r²SCAN-D4/SMD//B3LYP-D4 gives the aqueous cleavage of the In-O bond of In(OH)2(H2O)-OZn(OH)(H2O)2 (a cluster model of an oxide of In, Ga, Zn or Sn, such as IGZO or ITO) by water (3 further explicit waters, in pure water, hydrolysis) (remark: this method missed its lab check; includes the metal's uptake of water; the metal may hold too few waters; forms with a further bridge, which can be much lower, were left out) a Gibbs energy of activation Δ‡G from separated reactants (indium–oxygen bond cleavage, T = 25 °C) of 4.1 kJ mol⁻¹ and a free energy of the product complex with respect to the isolated reactants at 25 °C of -15.4 kJ mol⁻¹.
ωB97M-V/SMD//B3LYP-D4 predicts that the Si–Br bond-breaking reaction of Si(SiH<sub>3</sub>)<sub>3</sub>–Br, a cluster model for Si following halogen-based etching, with OH⁻(aq) (2 further explicit waters, etchant at 1 mol/L, direct path with no adduct) (remark: this method missed its lab check; no saddle was found, so a constrained structure stands in for it) has an activation free energy with respect to the isolated reactants at 25 °C (Si–O formation with Si–Br scission) of 32.3 kJ mol⁻¹.
LC-ωPBE-D3(BJ)/SMD//B3LYP-D4 predicts that the aqueous-phase hydrolysis of the Cd-Se linkage by H<sub>3</sub>O⁺ in the Cd(OH)(H<sub>2</sub>O)<sub>2</sub>-SeH cluster representing CdSe (3 further explicit waters, etchant at 1 mol/L, hydrolysis) (remark: this method missed its lab check; a structure keeps a stray imaginary mode; includes the metal's uptake of water; the metal may hold too few waters) has a Gibbs energy of the transition state relative to the separated reactants (2 Cd-O bonds form and Cd-Se breaks, 25 °C) of 2.2 kJ/mol.
ωB97M-V/C-PCM//B3LYP-D4 predicts that hydrolytic Hf–N bond cleavage with H<sub>3</sub>O⁺ in acidic aqueous solution (oxidised hafnium nitride surface modelled as a Hf(OH)<sub>3</sub>-NHHf(OH)<sub>3</sub> cluster) (3 further explicit waters, etchant at 1 mol/L, hydrolysis) (remark: this method missed its lab check; the vibrations don't confirm a saddle; includes the metal's uptake of water; the metal may hold too few waters; forms with a further bridge, which can be much lower, were left out) has a Gibbs energy of activation Δ‡G from separated reactants (hafnium–nitrogen bond cleavage, T = 25 °C) of -169.6 kJ mol⁻¹.
ωB97M-V/C-PCM//B3LYP-D4 gives the aqueous cleavage of the Ta-O bond of TaO(OH)2-OTaO(OH)2 (a cluster model of Ta2O5) by OH⁻ (2 further explicit waters, etchant at 1 mol/L, hydrolysis) (remark: this method missed its lab check; in ωB97M-V/SMD it lies below a neighboring minimum, so is no barrier from that side; includes the metal's uptake of water; the metal may hold too few waters; forms with a further bridge, which can be much lower, were left out) a Gibbs energy of the transition state relative to the separated reactants (Ta-O breaking and H transfer, 25 °C) of -115.0 kJ mol⁻¹.
LC-ωPBE-D3(BJ)/SMD//B3LYP-D4 gives germanium Ge-Ge bond oxidation (aqueous, oxidizer H<sub>2</sub>O<sub>2</sub>, cluster model Ge(GeH<sub>3</sub>)<sub>2</sub>(OH)-GeH<sub>3</sub>) (3 further explicit waters, etchant at 1 mol/L, one-step oxidation) (remark: this method missed its lab check) a ΔG‡ relative to separated reactants for 2 Ge-O bonds forming, Ge-Ge bond breaking and O-O bond breaking, 25 °C of 174.7 kJ mol⁻¹.
r²SCAN-D4/SMD//B3LYP-D4 gives Ge–H bond oxidation in GeH(GeH<sub>3</sub>)<sub>2</sub>-H (germanium cluster model) by aqueous Br<sub>2</sub> (3 further explicit waters, etchant at 1 mol/L, one-step oxidation) (remark: this method missed its lab check; no saddle was found, so a constrained structure stands in for it) a transition-state free energy relative to infinitely separated reactants at 25 °C (Ge–Br and H–Br bonds form as Ge–H and Br–Br bonds break) of 39.5 kJ mol⁻¹.